Calculated properties

DFT (r2SCAN) run on CoFe5Ga2 (space group Pn-3m) finished: magnetic moment = 1.78 μB per atom
r2SCAN+U run on Al5Be4Ni3O16 (space group P1) finished: magnetic moment = 0.11 μB per atom
DFT (r2SCAN) run on Cr2Ga3Si (space group P4mm) finished: magnetic moment = 0.00 μB per atom
DFT (r2SCAN) run on N3Sc2Ti2 (space group C2/m) finished: magnetic moment = 0.00 μB per atom
DFT (r2SCAN) run on BrC2Cs3 (space group Cm) finished: magnetic moment = 0.00 μB per atom
r2SCAN+rVV10 run on InNi3P5 (space group P21) finished: magnetic moment = 0.00 μB per atom
DFT (r2SCAN) run on CrAuAl2 (space group P-1) finished: magnetic moment = 0.00 μB per atom
DFT (r2SCAN) run on SrZr2VN5 (space group Cmc21) finished: magnetic moment = 0.00 μB per atom
DFT (r2SCAN) run on PtAlNbO6 (space group P21212) finished: magnetic moment = 0.00 μB per atom
DFT (r2SCAN) run on RaRhCuH6 (space group Pbcm) finished: magnetic moment = 0.00 μB per atom
DFT (r2SCAN) run on Li2O (space group Fm-3m) finished: magnetic moment = 0.00 μB per atom
DFT (r2SCAN) run on Li6Ni2CuN3 (space group R-3) finished: magnetic moment = 0.00 μB per atom
DFT (r2SCAN) run on Cr3NaSe5 (space group Cmcm) finished: magnetic moment = 1.00 μB per atom
DFT (r2SCAN) run on Sc2FeRh5B2 (space group P4/mbm) finished: magnetic moment = 0.47 μB per atom [measured: saturation moment per atom = 0.33 μB (ordered Ti3Co5B2 type, maximum measured value)]
r2SCANh run on lead tetraborate (space group Pmn21) finished: magnetic moment = 0.00 μB per atom
DFT (r2SCAN) run on C2N2VY3 (space group P63/mmc) finished: magnetic moment = 0.00 μB per atom
DFT (r2SCAN) run on CuN3Zr2 (space group P63/mmc) finished: magnetic moment = 0.00 μB per atom
DFT (r2SCAN) run on MnFeAs (space group Cmc21) finished: magnetic moment = 0.00 μB per atom
r2SCAN+U run on Li8Mn3Si4O15 (space group C2) finished: magnetic moment = 0.00 μB per atom
r2SCAN+U run on BMnO5Y (space group P3c1) (remark: the magnetic order is undecided) finished: magnetic moment = 0.38 μB per atom
r2SCAN+rVV10 run on AuSb5Ti3 (space group Pnma) (remark: the magnetic order is undecided) finished: magnetic moment = 0.00 μB per atom
r2SCAN+rVV10 run on CoMn3P3 (space group P4/nmm) finished: magnetic moment = 0.00 μB per atom
r2SCAN+rVV10 run on IrSe5Y2 (space group P21/m) finished: magnetic moment = 0.00 μB per atom
DFT (r2SCAN) run on CoGeNi5Te2 (space group I4mm) finished: magnetic moment = 0.00 μB per atom
DFT (r2SCAN) run on AgO2Y (space group R-3m) finished: magnetic moment = 0.00 μB per atom
DFT (r2SCAN) run on Ti5Mn2Pd3 (space group R-3m) finished: magnetic moment = 0.04 μB per atom
r2SCAN+rVV10 run on PbZr3O2 (space group Immm) finished: magnetic moment = 0.00 μB per atom
DFT (r2SCAN) run on Lu3O4 (space group C2/m) finished: magnetic moment = 0.00 μB per atom
DFT (r2SCAN) run on NaMnCuAsTe (space group P3m1) finished: magnetic moment = 0.82 μB per atom
r2SCAN+rVV10 run on LaS4V (space group I41/acd) finished: magnetic moment = 0.00 μB per atom
hybrid DFT (HSE06) run on Al2BeInN5Si (space group P21) finished: magnetic moment = 0.00 μB per atom
DFT (r2SCAN) run on Ag3GeInO5 (space group P4/nmm) finished: magnetic moment = 0.00 μB per atom